Compound	Symmetry	Functional	Density of states within about 0.2 eV of the Fermi level [states/eV per atom]	Mean Fermi velocity [10⁵ m/s]
TaGa	Cmcm	HSE06	0.179	5.500